Compound	System	Theory	Remark	Result
gas-phase ion-pair formation e⁻ + AuMe(C2H4) → Au(C2H4)⁺ + CH3⁻ + e⁻	-	PBE0-D3(BJ)//ωB97X-D3(BJ)	not checked against measurements	reaction threshold energy from thermochemistry at 0 K 10.09 eV
uncovered (110) face of molybdenum	surface Mo atom (bonded to 10 Mo, and to O of the adsorbate; 0.1 Å above the adsorbate-free surface's top heavy atom; one of 2 alike) beside intact adsorbed tricarbonyl(2,3-dimethylbutadiene)ruthenium, adsorbed at an areal density of 0.89/nm²	PBEsol ΔSCF on r2SCAN+rVV10 geometries	its lab check passed, but had no case like this; at best metastable, as a reacted form is lower	E<sub>B</sub>(Mo 3d5/2) (E<sub>F</sub> = 0, calibrated to one experimental line) 227.85 eV; Mo 3d5/2 chemical shift referenced to the substrate's own Mo 3d5/2 line -0.05 eV
gas-phase reaction AlH3 → AlH + H2	-	transition-state theory on ωB97M-V//PBE0-D3(BJ)	not checked against measurements	log10 k∞ (s⁻¹) at 200 °C -15.9; log10 k∞ (s⁻¹) at 300 °C -10.6; log10 k∞ (s⁻¹) at 400 °C -6.9
the reaction Pt(acac)* → Pt* + acac* on Si-terminated PtSi(011) (axes b < a < c)	acac: acetylacetonate	harmonic transition-state theory on rev-vdW-DF2	this method missed its lab check on barriers	log10(k<sub>1</sub>/s⁻¹), forward step, T = 200 °C 7.5; log10(k<sub>1</sub>/s⁻¹), forward step, T = 300 °C 8.5; log10(k<sub>1</sub>/s⁻¹), forward step, T = 400 °C 9.2; log10 of the reverse rate constant in s⁻¹ at 300 °C, per site at unit coverages 10.9